When trichloro(cyclopentadienyl)hafnium adsorbed on clean Co(0001) (supercell area of 0.84 nm²) is calculated with transition-state theory on optB88-vdW//r2SCAN+rVV10 (remark: not checked against measurements), the Arrhenius desorption activation energy of the intact molecule at 250 °C is 1.61 eV, the log10 of the rate coefficient for molecular desorption in s⁻¹ at 150 °C is -1.0, the log10 of the rate coefficient for molecular desorption in s⁻¹ at 250 °C is 2.7, the log10 of the rate coefficient for molecular desorption in s⁻¹ at 350 °C is 5.2 and the log10 of the rate coefficient for molecular desorption in s⁻¹ at 450 °C is 6.9. We ran transition-state theory on r2SCAN+rVV10 on the reaction Si-H* + Ru(EtCp)2 → Si-Ru(EtCp)* + EtCpH (Ru(EtCp)2 = bis(ethylcyclopentadienyl)ruthenium) at a full inhibitor layer of butanethiol (bound by BuSH + NH2* → C4H9S* + NH3; 3.4 per nm²), less one molecule per cell, on Si(100)-(2×1), with one NH2 and one H on each dimer, and every NH2 on the same side of the row (1.18 nm² cell, gas at 10 Pa) (remark: not checked against measurements; a spectator ligand has slipped on or left its metal; an unconfirmed saddle; crowded by its periodic images; its electronic state is in doubt; the separated products may be too high; with estimated vibrations) and found that its log10 of the net rate per site in s⁻¹ at 150 °C, for this reaction in the absence of competing ones is -20.2, its log10 of the net rate per site in s⁻¹ at 250 °C, for this reaction in the absence of competing ones is -17.0 and its log10 of the net rate per site in s⁻¹ at 350 °C, for this reaction in the absence of competing ones is -14.7. When the initial uptake of bis(cyclopentadienyl)ruthenium with no inhibitor on bare Ru(0001) versus amorphous SiO2 with 4.1 F per nm² (precursor at 10 Pa) is calculated with transition-state theory on rev-vdW-DF2//r2SCAN+rVV10 (no better than guessing on published processes) (remark: this method missed its lab check on sticking probabilities; first steps on ideal surfaces, not a film's selectivity; one patch of a glass that a learned potential made; the limits are for a further step that takes 1 s or no time; the slab has a lower form; this approach missed its lab check on selectivity; uptake on Ru(0001) may be too high), the lower limit of log10 of the uptake rate on Ru(0001) over that on fluorinated SiO2 at 150 °C is 38.5, the lower limit of log10 of the uptake rate on Ru(0001) over that on fluorinated SiO2 at 250 °C is 31.8, the lower limit of log10 of the uptake rate on Ru(0001) over that on fluorinated SiO2 at 350 °C is 27.3, the upper bound on log10 of the ratio of the uptake rate on Ru(0001) to that on fluorinated SiO2 at 150 °C is 49.7, the upper bound on log10 of the ratio of the uptake rate on Ru(0001) to that on fluorinated SiO2 at 250 °C is 43.3 and the upper bound on log10 of the ratio of the uptake rate on Ru(0001) to that on fluorinated SiO2 at 350 °C is 38.9. When the reaction O-H* + Si(nPr)Cl3 → O-Si(nPr)Cl2* + HCl (Si(nPr)Cl3 = trichloro(propyl)silane) on amorphous Al2O3 with 7.2 OH/nm² (10 Pa gas pressure, 1.11 nm² cell) is calculated with transition-state theory on ωB97M-V//r2SCAN+rVV10 (remark: r2SCAN+rVV10 missed its lab check on sticking probabilities; a lower path may exist; an adduct forms first, over the path's highest saddle; includes a surface proton's move; one patch of a glass that a learned potential made; other bonds change too; the slab has a lower form), the log10 of the net rate per site in s⁻¹ at 150 °C, for this reaction in the absence of competing ones is 4.1, the log10 of the net rate per site in s⁻¹ at 250 °C, for this reaction in the absence of competing ones is 3.2, the log10 of the net rate per site in s⁻¹ at 350 °C, for this reaction in the absence of competing ones is 2.4 and the log10 of the net rate per site in s⁻¹ at 450 °C, for this reaction in the absence of competing ones is 1.8. We ran optB88-vdW//r2SCAN+rVV10 on the reaction O-H* + HfCl4 → O-HfCl3* + HCl at a full inhibitor layer of 1,2-ethanedithiol (bound by ethanedithiol + OH* → C2H5S2* + H2O; 3.3 per nm²) on amorphous HfO2 with 6.7 OH/nm² (supercell area of 1.19 nm²) (remark: not checked against measurements; one patch of a glass that a learned potential made) and found that its adsorbed-product state energy with respect to the isolated reactants is -1.14 eV. When tricarbonyl(trimethylenemethane)ruthenium adsorbed on a full inhibitor layer of (dimethylamino)dimethyl(octyl)silane (bound by SiMe2(nOct)(NMe2) + H* → SiC10H23* + C2H7N; 2.8 per nm²) on amorphous SiO2 with 4.1 OH/nm² (supercell area of 1.45 nm²) is calculated with HSE06-D3(BJ)//r2SCAN+rVV10 (remark: not checked against measurements; one patch of a glass that a learned potential made; the slab has a lower form), the energy change on adsorption of the intact molecule (negative if bound) is -0.74 eV. When the reaction [C5H7O2]* + HfCp2Me2 → Me* + [C5H7O2]Hf(C5H5)2Me* (HfCp2Me2 = bis(cyclopentadienyl)dimethylhafnium) at a full inhibitor layer of acetylacetone (enol) (bound by Hacac → C5H7O2* + ½ H2; 2.5 per nm²), less one molecule per cell, on bare Ru(0001) (1.57 nm² cell, gas at 10 Pa) is calculated with transition-state theory on optB88-vdW//r2SCAN+rVV10 (remark: not checked against measurements; from a constrained structure, not a true saddle; the product can fall back, so it assumes a further step that takes 1 s; with estimated vibrations), the log10 of the net rate per site in s⁻¹ at 150 °C, for this reaction in the absence of competing ones is 3.1, the log10 of the net rate per site in s⁻¹ at 250 °C, for this reaction in the absence of competing ones is 1.3 and the log10 of the net rate per site in s⁻¹ at 350 °C, for this reaction in the absence of competing ones is -1.1. When the reaction HfCp2Cl2 → Hf(C5H5)2Cl* + Cl* (HfCp2Cl2 = dichlorobis(cyclopentadienyl)hafnium) at a full inhibitor layer of butanethiol (bound by BuSH → C4H9S* + ½ H2; 6.1 per nm²) on clean W(110) (supercell area of 1.48 nm²) is calculated with rev-vdW-DF2//r2SCAN+rVV10 (remark: not checked against measurements; a structure isn't fully relaxed; a surface atom is drawn up, over an unknown barrier; from a constrained structure, not a true saddle; its electronic state is in doubt), the energy of the transition state with respect to the separated reactants is 7.45 eV and the activation barrier relative to the adsorbed state is 7.79 eV. When the reaction MoOF4 → MoF4* + O* on distorted cubic TaN(100), bare (supercell area of 1.54 nm²) is calculated with r2SCAN+rVV10 (remark: not checked against measurements; a structure isn't fully relaxed; its electronic state is in doubt; other bonds change too; the ideal slab's distortion is peculiar to this cell), the adsorbed-product state energy with respect to the isolated reactants is -7.44 eV. We ran r2SCAN+rVV10 on the reaction Hf(NEtMe)4 → Hf(NEtMe)3* + NEtMe* (opening one of the surface's Si-N bonds; Hf(NEtMe)4 = tetrakis(ethylmethylamido)hafnium) on a-Si3N4 with 4.3 F/nm² and 4.3 NH/nm² (supercell area of 1.16 nm²) (remark: crowded by its periodic images; one patch of a glass that a learned potential made; the slab has a lower form) and found that its net Bader charge of the reacting Si atom at the TS is 3.12 e and its net Bader charge of the reacting Hf atom at the TS is 2.46 e. We ran transition-state theory on optB88-vdW//r2SCAN+rVV10 on HfCl4 adsorbed on a full inhibitor layer of butanoic acid (bound by nPrCOOH → C4H7O2* + ½ H2; 6.1 per nm²), less one molecule per cell, on clean Cu(111) (supercell area of 1.48 nm²) (remark: not checked against measurements; it binds more strongly between the inhibitors; rates may be too high at low temperature; with estimated vibrations) and found that its log10 of the rate coefficient for molecular desorption in s⁻¹ at 150 °C is 12.3. When the reaction Si-H* + MoF6 → Si-F* + MoHF5 on 4H-SiC(0001) surface with each outermost Si atom capped by a single H (supercell area of 0.98 nm²) is calculated with HSE06-D3(BJ)//r2SCAN+rVV10 (remark: r2SCAN+rVV10 missed its lab check on barriers; an electron probably moves on adsorption; on the hexagonally stacked one of this polytype's two terraces), the activation barrier relative to the adsorbed state is 1.35 eV. When the reaction C4H9S* + H2 → BuSH + H* at a full inhibitor layer of butanethiol (bound by BuSH + OH* → C4H9S* + H2O; 3.8 per nm²) on Ru(0001) surface covered by disordered RuO2 with 3.8 OH/nm² (Ru native-oxide model) (supercell area of 1.57 nm²) is calculated with RPBE//r2SCAN+rVV10 (remark: r2SCAN+rVV10 missed its lab check on layers' densities and losses; a structure isn't fully relaxed; its electronic state is in doubt; one patch of a glass that a learned potential made; other bonds change too), the adsorbed-product state energy with respect to the isolated reactants is 0.20 eV and the desorption energy of the gaseous by-product is -0.23 eV. We ran r2SCAN+rVV10 on the reaction Co(iPr-amd)2 → C16H33CoN4* + H* (by C-H scission, with the H going to the surface's N; Co(iPr-amd)2 = bis(N,N'-diisopropylacetamidinato)cobalt) on clean TiN (100) facet (supercell area of 1.78 nm²) (remark: this method missed its lab check on barriers; the adsorbed molecule has a nearly broken bond) and found that its activation barrier relative to the adsorbed state is 1.36 eV. We ran r2SCAN+rVV10 on the reaction Ru(EtCp)* + H2 → RuH* + EtCpH on a-Ta2O5 (4.7 OH/nm²) bearing O-Ru(EtCp)* formed by O-H* + Ru(EtCp)(dmpd) → O-Ru(EtCp)* + Hdmpd (supercell area of 1.27 nm²) (remark: not checked against measurements; a structure isn't fully relaxed; one patch of a glass that a learned potential made; the precursor's own reaction is doubtful; the slab has a lower form) and found that its reaction energy including product desorption, relative to the separated reactants is 4.11 eV. We ran r2SCAN+rVV10 on the reaction HfCl4 → HfCl3* + Cl* at a full inhibitor layer of 3-hexyne (bound by hexyne + H* → C6H11*; 2.8 per nm²), less one molecule per cell, on native oxide of Co metal (wurtzite CoO(0001) model, 5.7 bridging OH groups per nm²) (supercell area of 1.40 nm²) and found that its net Bader charge of the reacting Co atom at the TS is 1.23 e, its net Bader charge of the reacting O atom at the TS is -1.29 e, its net Bader charge of the reacting Hf atom at the TS is 2.55 e and its net Bader charge of the reacting Cl atom at the TS is -0.68 e.